Computed values

bare Ru(0001) surface, Cl atom (bonded to Ti, and to 2 Ru of the surface; one of 2 alike) of intact adsorbed TiCl4, 0.99 nm⁻² coverage by r2SCAN ΔSCF on r2SCAN+rVV10 geometries (remark: not checked against measurements) → Cl 2p3/2 XPS chemical shift referenced to Cl bonded to Ti in the free TiCl4 molecule after addition of the adsorbate-free surface's work function -2.05 eV, Cl 2p3/2 initial-state shift vs. Ti-bound Cl in TiCl4(g), adsorbate-free surface work function added 0.58 eV, core-hole screening part of the Cl 2p3/2 CLS relative to Cl bonded to Ti in an isolated TiCl4 molecule, with the pre-adsorption surface work function added to the binding energy -2.63 eV
clean NiSi(010) slab (Miller indices referred to the Pnma cell with b shortest), Cl atom (bonded to Si of the surface) of reacted SiHCl3 (split into Cl2HSi (on Ni and Si) and Cl (on Si)), 0.89 nm⁻² coverage by RPBE ΔSCF on r2SCAN+rVV10 geometries (remark: not checked against measurements; the thin slab distorts; the surface is metastable, as it has a lower form; other products may be lower) → Cl 2p3/2 XPS chemical shift referenced to Cl bonded to Si in the free SiHCl3 molecule after addition of the adsorbate-free surface's work function -3.25 eV
α-cristobalite SiO2(101) with 4.9 single silanols per nm², Cl atom (in AlCl; bonded to Al) of reacted AlCl (turned into AlClHO (with OH from the slab, on O and Si)), coverage 0.61 per nm² by HSE06 ΔSCF on r2SCAN+rVV10 geometries (remark: not checked against measurements; other products may be lower) → core-level Cl 2p3/2 binding-energy shift (relative to Cl bonded to Al in gaseous aluminium monochloride) -0.69 eV
bare amorphous InGaZnO4 substrate, Cl atom (bonded to Si, and to Ga of the surface) of intact adsorbed SiHCl3, 0.86 nm⁻² coverage by PBEsol ΔSCF on r2SCAN+rVV10 geometries (remark: not checked against measurements; one small patch, and a learned potential made the glass; partly dissociated, with a bond stretched by over 18%; at best metastable, as a reacted form is lower) → Cl 2p3/2 CLS vs. Si-bonded Cl in gas-phase SiHCl3 -1.45 eV
bare C54-TiSi2(001), Cl atom (bonded to Si, and to Ti of the surface; Cl-Si 2.45 Å, Cl-surface Ti 2.42 Å; one of 2 alike) of intact adsorbed Si2Cl6, coverage 0.64 per nm² by r2SCAN ΔSCF on r2SCAN+rVV10 geometries (remark: not checked against measurements; the thin slab distorts; the surface is metastable, as it has a lower form; partly dissociated, with a bond stretched by over 18%; at best metastable, as a reacted form is lower; a bond of the surface opens) → Cl 2p3/2 XPS chemical shift referenced to Cl bonded to Si in the free Si2Cl6 molecule after addition of the adsorbate-free surface's work function -3.80 eV, Cl 2p3/2 initial-state shift vs. Si-bound Cl in Si2Cl6(g), adsorbate-free surface work function added -1.07 eV, core-hole screening part of the Cl 2p3/2 CLS relative to Cl bonded to Si in an isolated Si2Cl6 molecule, with the pre-adsorption surface work function added to the binding energy -2.73 eV
clean Si(100)-p(2×2) with buckled dimers, Cl atom (bonded to Ta; Cl-Ta 2.30 Å) of intact adsorbed TaCl5, 0.85 nm⁻² coverage by PBEsol ΔSCF on r2SCAN+rVV10 geometries (remark: not checked against measurements; partly dissociated, with a bond stretched by over 18%; at best metastable, as a reacted form is lower; less sure, as electrons probably drifted into a level that the hole pulls down; a charge-transfer final state, so the main line may lie higher) → Cl 2p3/2 core-level binding energy shift ΔEB referenced to Cl in the 2.27 Å Cl–Ta bond of the free TaCl5 molecule -2.11 eV
half-monolayer (2×1) phase of O in triply coordinated sites on Mo(110), Cl atom (in AlCl2; bonded to Al; Cl-Al 2.08 Å) of reacted AlCl3 (split into AlCl2 (on O) and Cl (on Mo)), 0.89 nm⁻² coverage by PBEsol ΔSCF on r2SCAN+rVV10 geometries (remark: not checked against measurements; other products may be lower) → Cl 2p3/2 XPS chemical shift referenced to Cl bonded to Al in the free AlCl3 molecule after addition of the adsorbate-free surface's work function -2.13 eV
AlN(0001) with 75% NH2 and 25% NH3 on the top-layer Al sites, Cl atom (bonded to Hf; accepting an H bond from N; one of 4 alike) of intact adsorbed HfCl4, 1.00 nm⁻² coverage by HSE06 ΔSCF on r2SCAN+rVV10 geometries (remark: not checked against measurements; the slab has an unscreened polarization field) → Cl 2p3/2 CLS vs. Hf-bonded Cl in gas-phase HfCl4 -4.71 eV
bare Al(111) surface, Cl atom (in Cl4Mo; bonded to Mo, and to Al of the surface; one of 2 alike) of the adsorbed product of the step MoCl5 → MoCl4* + Cl*, 0.91 nm⁻² coverage by r2SCAN ΔSCF on r2SCAN+rVV10 geometries (remark: not checked against measurements; the product may have lower forms) → Cl 2p3/2 XPS chemical shift referenced to Cl bonded to H in the free HCl molecule after addition of the adsorbate-free surface's work function -4.40 eV, Cl 2p3/2 initial-state shift vs. H-bound Cl in HCl(g), adsorbate-free surface work function added -0.43 eV, core-hole screening part of the Cl 2p3/2 CLS relative to Cl bonded to H in an isolated HCl molecule, with the pre-adsorption surface work function added to the binding energy -3.97 eV
bare Rh(111), Cl atom (bonded to 3 Rh of the surface; one of 3 alike) of reacted PCl3 (split into P (on Rh) and 3 × Cl (on Rh)), coverage 1.01 per nm² by r2SCAN ΔSCF on r2SCAN+rVV10 geometries (remark: not checked against measurements; other products may be lower) → Cl 2p3/2 XPS chemical shift referenced to Cl bonded to P in the free PCl3 molecule after addition of the adsorbate-free surface's work function -2.76 eV, Cl 2p3/2 initial-state shift vs. P-bound Cl in PCl3(g), adsorbate-free surface work function added 0.52 eV, core-hole screening part of the Cl 2p3/2 CLS relative to Cl bonded to P in an isolated PCl3 molecule, with the pre-adsorption surface work function added to the binding energy -3.28 eV
hydroxylated α-Al2O3(0001), with 15.3 bridging OH per nm², Cl atom (in Cl3Ti; bonded to Ti; accepting an H bond from O; Cl-Ti 2.27 Å; one of 2 alike) of the adsorbed product of the step O-H* + TiCl4 → O-TiCl3* + HCl, coverage 0.73 per nm² by HSE06 ΔSCF on r2SCAN+rVV10 geometries (remark: not checked against measurements; the product may have lower forms) → Cl 2p3/2 CLS vs. Ti-bonded Cl in gas-phase TiCl4 -3.42 eV
clean RuAl(110), Cl atom (bonded to Al and 2 Ru of the surface) of reacted WOCl4 (split into Cl3OW (on Al and Ru) and Cl (on Al and Ru)), 1.00 nm⁻² coverage by RPBE ΔSCF on r2SCAN+rVV10 geometries (remark: not checked against measurements; other products may be lower) → Cl 2p3/2 XPS chemical shift referenced to Cl bonded to W in the free WOCl4 molecule after addition of the adsorbate-free surface's work function -2.63 eV
bare Co(0001) surface, Cl atom (bonded to 3 Co of the surface) of reacted HCl (split into Cl (on Co) and H (on Co)), 1.19 nm⁻² coverage by RPBE ΔSCF on r2SCAN+rVV10 geometries (remark: not checked against measurements; other products may be lower) → Cl 2p3/2 XPS chemical shift referenced to Cl bonded to H in the free HCl molecule after addition of the adsorbate-free surface's work function -3.87 eV
clean NiAl(110), Cl atom (bonded to Ni and 2 Al of the surface) of reacted SiH3Cl (split into SiH3 (on Ni) and Cl (on Al and Ni)), 1.08 nm⁻² coverage by r2SCAN ΔSCF on r2SCAN+rVV10 geometries (remark: not checked against measurements; other products may be lower) → Cl 2p3/2 XPS chemical shift referenced to Cl bonded to Si in the free SiH3Cl molecule after addition of the adsorbate-free surface's work function -2.69 eV, Cl 2p3/2 initial-state shift vs. Si-bound Cl in SiH3Cl(g), adsorbate-free surface work function added 0.82 eV, core-hole screening part of the Cl 2p3/2 CLS relative to Cl bonded to Si in an isolated SiH3Cl molecule, with the pre-adsorption surface work function added to the binding energy -3.51 eV
bare CoSi2(111), ending in a Si-Co-Si trilayer, Cl atom (bonded to Si of the surface; one of 2 alike) of reacted WCl5 (split into Cl2W (on Co and Si), 2 × Cl (on Si) and Cl (on Co and Si)), coverage 0.91 per nm² by r2SCAN ΔSCF on r2SCAN+rVV10 geometries (remark: not checked against measurements; other products may be lower) → Cl 2p3/2 XPS chemical shift referenced to Cl bonded to H in the free HCl molecule after addition of the adsorbate-free surface's work function -3.89 eV, Cl 2p3/2 initial-state shift vs. H-bound Cl in HCl(g), adsorbate-free surface work function added 0.04 eV, core-hole screening part of the Cl 2p3/2 CLS relative to Cl bonded to H in an isolated HCl molecule, with the pre-adsorption surface work function added to the binding energy -3.93 eV
hydroxylated monoclinic HfO2 (-111) facet with 2.3 terminal OH and 2.3 μ-OH groups per nm², Cl atom (bonded to Zr) of intact adsorbed ZrCl4, 0.76 nm⁻² coverage by HSE06 ΔSCF on r2SCAN+rVV10 geometries (remark: not checked against measurements; at best metastable, as a reacted form is lower; a bond of the surface opens) → Cl 2p3/2 CLS vs. Zr-bonded Cl in gas-phase ZrCl4 -2.65 eV